Calculations on the aqueous H$_{3}$PO$_{4}$ etch reaction that breaks the Ga-O bond of [Ga(OH)$_{3}$-OSi(OH)$_{3}$]⁻ (Ga-silicate model cluster) (explicit solvation by 3 further H2O, 1 mol dm⁻³ etchant, mechanism in which the metal first coordinates the new ligand) with LC-ωPBE-D3(BJ)/SMD//B3LYP-D4 (remark: this method missed its lab check; the metal has fewer neighbors than in many solids, so may react far more easily than its film; the metal may hold too few waters; ωB97M-V's barriers on metals are below measured ones; forms with a further bridge, which can be much lower, were left out) yield a Gibbs free energy barrier at 25 °C (largest rise from the reactants or any preceding minimum) of 31.3 kJ/mol and a decadic logarithm of the Eyring–Polanyi rate per bond in s⁻¹ at 25 °C with etchant at 1 mol dm⁻³ of 7.3.